Within RPBE, fluorine at the Σ17 (530) symmetric grain boundary with tilt axis [001] in body-centred cubic tungsten (1.14 solute atoms/nm²) (remark: the same calculation in r2SCAN missed its lab check) is found to have a solute segregation energy from its most stable site in bulk W to the most favourable segregation site (negative for exothermic segregation) of -2.79 eV.